DFT results

* CH$_3$OH adsorbed on the Ir(211) surface: rev-vdW-DF2 nearest-neighbour O_ads–Ir_surf distance 2.21 angstrom, d$_{max}$(C-H) within the adsorbate 1.10 angstrom, r(C–O) within the adsorbate 1.46 angstrom, r(O–H) within the adsorbate 0.99 angstrom